crystal, symmetry, theory, remark, energy relative to the composition-weighted average of LaTaN2O and LuTaN2O in their Fmmm forms [meV per atom]
LaLuTa2N4O2, Fmm2, MACE-MPA-0 (machine-learned potential), doubtful: the cell and its end members may not have kept one structure, -0.672